DFT results

At the r²SCAN+D3(BJ) level, a bismuth-on-tellurium substitution (BiTe) in tetragonal Ga2S2Te (I4_1md) (1 in 8) shows a substitution energy of 1.24 eV.

According to BEEF-vdW, a lutetium-on-tin substitution (LuSn) (3-fold site) in monoclinic tritin tetroxide (P2_1/c) (1 in 12) has a substitution energy of -1.97 eV.

According to PET-OMat-S (machine-learned potential), a copper-on-silver substitution (CuAg) in tetragonal W4Ag (I4/m) (1 in 5) has a substitution energy of -0.63 eV.

At the HSE06 hybrid DFT level, a cadmium-on-indium substitution (CdIn) in monoclinic InAsS (P2_1/m) (1 in 8) (remark: doubtful: it includes the strain energy of another functional's geometry) shows a substitution energy of -0.14 eV.

At the r²SCAN+D3(BJ)-ATM level, a nitrogen-on-oxygen substitution (NO) in trigonal Zr2O (P-3m1) (1 in 9) shows a substitution energy of 1.55 eV.

At the r²SCAN+SOC level, Mg substituting for In in InSnSb2 (R-3m) (1 in 7) (remark: doubtful: it includes the strain energy of another functional's geometry) shows a substitution energy of -0.21 eV.

According to r2SCAN meta-GGA, a lead-on-germanium substitution (PbGe) in monoclinic K3GeSe3 (C2/m) (1 in 4) has a substitution energy of 0.77 eV.

At the r2SCAN meta-GGA level, a gallium-on-indium substitution (GaIn) in hexagonal Pd6InSb (P-6m2) (1 in 6) shows a substitution energy of 0.21 eV.

According to r2SCAN meta-GGA, a zinc-on-gallium substitution (ZnGa) (site 3 of 3) in orthorhombic Y2Au3Ga4Al (C222) (1 in 12) has a substitution energy of 0.37 eV.

According to rev-vdW-DF2, a zirconium-on-hafnium substitution (ZrHf) in cubic Hf3Si (Pm-3n) (1 in 24) (remark: doubtful: it includes the strain energy of another functional's geometry) has a substitution energy of -0.17 eV.

According to HSE06 hybrid DFT, a lead-on-zirconium substitution (PbZr) in rhombohedral LaZrN2 (R-3m) (1 in 7) has a substitution energy of 6.43 eV.

According to r²SCAN-L, a vanadium-on-niobium substitution in triclinic NbReS4 (P-1) (1 in 6) (remark: doubtful: it includes the strain energy of another functional's geometry) has a substitution energy of 0.43 eV.

At the r2SCAN meta-GGA level, a hafnium-on-zirconium substitution (HfZr) (next to 2 In and 10 Zr) in hexagonal Zr5In (P-62m) (1 in 30) shows a substitution energy of 0.08 eV.

According to r2SCAN meta-GGA, As substituting for S (site 4 of 5) in Mo2Re2S5Te3 (Pm) (1 in 10) (remark: doubtful: it includes the strain energy of another functional's geometry) has a substitution energy of 0.53 eV.

According to r²SCAN+rVV10, an iron-on-platinum substitution (FePt) in tetragonal PtNiAl2 (I-4m2) (1 in 9) has a substitution energy of 1.91 eV.

At the DFT (PBEsol) level, an arsenic-on-germanium substitution (AsGe) in trigonal Ca3ZnAl3Ge2 (P31m) (1 in 6) shows a substitution energy of -0.60 eV.